RPBE predicts that Co7Si18 in C2/m (remark: −1.63 eV and −1.77 eV on other faces) has an adsorption energy of S by RPBE of -1.42 eV.

RPBE predicts that a (010) slab of Al2Zr3Si in Cmcm has an adsorption energy of S by RPBE of -2.57 eV.

RPBE predicts that a (110) slab of Zn7Ru9Sb8 in Fm-3m has an adsorption energy of S by RPBE of -1.91 eV.

RPBE predicts that a (301) slab of Ag5Sb in Pmmn (slab: large) has an adsorption energy of S by RPBE of -0.35 eV.

RPBE gives the (101) surface of Pt14CuGe in P4/mmm an adsorption energy of S by RPBE of -1.66 eV.

RPBE predicts that a (100) slab of IrRh5Se8 in P2/m (slab: large) has an adsorption energy of S by RPBE of -0.80 eV and an adsorption energy of H less that of S by RPBE of 0.56 eV.